DFT results

r2SCAN+rVV10 run on initially bare tetragonal SrTiO3(001), SrO-ended, after adsorbing 5.0 HBr per nm², 1.21 nm² cell (remark: a rebuilt layer, which a real surface needn't reach; from a provisional projection) finished: mean Br-Sr ICOHP (added Br bonded to 3 Sr) = -1.01 eV, mean Br-Sr bond order ICOBI (added Br bonded to 3 Sr) = 0.16